lanthanum chromium oxide La$_{2}$Cr$_{3}$O$_{12}$ [#70] by r2SCAN → bulk modulus 62 GPa
Sr2Rh3Pt [R-3m] by r2SCAN → partial DOS of Sr 4d states at E$_{F}$ per eV and Sr atom 0.12, partial DOS of Rh 4d states at E$_{F}$ per eV and Rh atom 1.25, partial DOS of Pt 5d states at E$_{F}$ per eV and Pt atom 0.31